We ran revPBE on orthorhombic Co1 Ir1 Ru1 W1 (space group Pmmm) (-0.75% uniaxial strain parallel to [100]) and found that its mean density of states in a window of roughly ±0.2 eV centred on E_F is 0.512 states/eV per atom and its Fermi-surface average of v_F is 4.750 10⁵ m/s.
We ran GGA-PBEsol on L21 CrCo₂Al ((111) biaxial strain, ε = +1.5%) and found that its mean density of states in a window of roughly ±0.2 eV centred on E_F is 0.986 states/eV per atom, its Fermi-surface average of v_F is 1.255 10⁵ m/s, its spin polarization P close to the Fermi level is 99.22 %, its largest local magnetic moment (spin contribution) is 1.510 Bohr magnetons and its mean in-plane normal stress in the tension-positive convention is 6.780 GPa.
We ran GGA-PBE on orthorhombic C1 N4 Si2 (space group Aea2) ((001) biaxial strain, ε = +2.4%) and found that its elastic strain energy is 19.49 meV/atom and its mean in-plane normal stress in the tension-positive convention is 9.501 GPa.
When trigonal Ag2 F18 Li1 Mn6 (space group P321) is calculated with PBE+U, the volume per atom is 13 Å³/atom.
We ran PW91 on a sheet of W4STe7 and found that its calculated E_g is 0.0 eV.
When cubic Mo2 Nb1 W1 (space group Fm-3m) is calculated with MACE-MPA-0 (machine-learned potential), the polycrystalline longitudinal sound velocity is 6.365 km s⁻¹, the transverse sound velocity v_t of the polycrystalline aggregate is 3.213 km s⁻¹ and the Debye temperature Θ_D from the average sound velocity is 422.2 K.
When rhombohedral Ag1 Br2 Cu1 (space group R3m) (-1% uniaxial strain parallel to [0001]) is calculated with GGA-PBEsol, the calculated lowest direct bandgap is 0.337 eV.
We ran BKS (force field) on α-quartz SiO2 (space group P3221) (+1% biaxial strain in the (0001) plane) and found that its lowest zone-center optical phonon frequency (negative if imaginary) is 163.9 cm^-1.
When PtNiGeSi (space group Pmn21) (+3% uniaxial strain along [010]) is calculated with PET-OMat-S (machine-learned potential), the elastic strain energy is 3.019 meV/atom and the longitudinal stress in uniaxial tension (+) or compression (−) is 2.320 GPa.
We ran r²SCAN on SnPbZrTiO6 (space group Imm2) (+2.4% biaxial strain in the (001) plane) (remark: doubtful) and found that its electron effective mass is 1.03 m_0.
When Ag2Hg (space group P6/mmm) is calculated with PBE+D3(BJ), the calculated E_g is 0.0 eV.
We ran GGA-PBE on rhombohedral Al1 B5 N6 (space group R3) and found that its density ρ is 3.419 g/cm^3, its average distance from each atom to its closest neighbor is 1.597 Å, its lattice parameter along the a axis is 4.614 Å, its unit-cell parameter c is 13.05 Å and its B-site bond length averaged over the 4 nearest neighbours is 1.600 Å.
When Sr2NCl (space group R-3m) is calculated with HSE06@PBE, the calculated lowest direct bandgap is 3.091 eV.
When a freestanding sheet of ordered Sn₀.₅Ge₀.₅Se₀.₅Te₀.₅ (uniaxial Δa/a_0 = +1%, with a the shortest lattice vector) is calculated with rev-vdW-DF2 (remark: doubtful), the electron affinity is 4.3 eV.
We ran GGA-PBE on tetragonal Ba2 O6 Sn1 Ti1 (space group P4/mmm) ((001) biaxial strain, ε = -0.75%) and found that its lattice parameter along the a axis is 5.759 Å, its unit-cell parameter c is 4.148 Å, its density ρ is 6.484 g/cm^3, its average distance from each atom to its closest neighbor is 2.188 Å, its min. Sn–1NN distance is 2.074 Å and its longest Sn bond length in the first coordination shell is 2.093 Å.
We ran GGA-PBEsol on K2SbNbO6 (space group P4/mmm) (-1.6% biaxial strain in the (001) plane) and found that its volume per atom is 12 Å³/atom.